First-principles data

With r2SCAN+rVV10, we obtain for hexagonal Co2AsTe2 (P63/mmc) a real relative permittivity (n² − k²) at 633 nm of -1.5 and an imaginary part of the dielectric function at 633 nm of 16.
Calculations on Co3Ir (Pmmn) with DFT-r2SCAN yield a real relative permittivity (n² − k²) at 633 nm of -2.8 and an imaginary part of the dielectric function at 633 nm of 40.
With r2SCAN+rVV10, we obtain for trigonal Bi3TeS2 (P-3m1) a real relative permittivity (n² − k²) at 633 nm of 22 and an imaginary part of the dielectric function at 633 nm of 16.
With DFT-r2SCAN, we obtain for CaPd6In (P-6m2) a real relative permittivity (n² − k²) at 633 nm of -7.5 and an imaginary part of the dielectric function at 633 nm of 20.
Calculations on orthorhombic SrAg2AlSi (strontium silver aluminum silicide) (Imm2) with DFT-r2SCAN yield a real relative permittivity (n² − k²) at 633 nm of 4.0 and an imaginary part of the dielectric function at 633 nm of 15.
With DFT-r2SCAN, we obtain for Ba2MgZn4Sn3 (P-4m2) a real relative permittivity (n² − k²) at 633 nm of 6.4 and an imaginary part of the dielectric function at 633 nm of 23.
With DFT-r2SCAN, we obtain for tetragonal intermetallic Cu3Ag4 (I4mm) a real relative permittivity (n² − k²) at 633 nm of -13 and an imaginary part of the dielectric function at 633 nm of 3.3.
With DFT-r2SCAN, we obtain for orthorhombic intermetallic La2Zn3Ga5 (Ibam) a real relative permittivity (n² − k²) at 633 nm of 1.4 and an imaginary part of the dielectric function at 633 nm of 28.
Calculations on tetragonal intermetallic CaPd5Sn (P4/mmm) with DFT-r2SCAN yield a real relative permittivity (n² − k²) at 633 nm of -1.3 and an imaginary part of the dielectric function at 633 nm of 21.
Calculations on cubic intermetallic TiWCr4 (F-43m) with DFT-r2SCAN yield a real relative permittivity (n² − k²) at 633 nm of 11 and an imaginary part of the dielectric function at 633 nm of 55.
With DFT-r2SCAN, we obtain for Sc6TeSe3S2 (C2/m) a real relative permittivity (n² − k²) at 633 nm of -4.7 and an imaginary part of the dielectric function at 633 nm of 5.8.
Calculations on tetragonal intermetallic Ca2MgAl (P4/mmm) with DFT-r2SCAN yield a real relative permittivity (n² − k²) at 633 nm of -8.1 and an imaginary part of the dielectric function at 633 nm of 13.